monoclinic Cu2NiLa6Ge3 (space group P21/m), (001) facet
functional: r2SCAN
remark: on (001), next to La and Ni
dissociation barrier of adsorbed N2 (r2SCAN): 1.49 eV
transition-state energy E_TS for dissociative adsorption of N2 (r²SCAN): -1.570 eV
energy of dissociatively adsorbed N2 with adjacent fragments, using the r²SCAN functional: -2.82 eV